Computed values

compound & symmetry & method & K0 [GPa] \\
\hline
LiInSi & F-43m & PET-OMAD-S (machine-learned potential) & 51 \\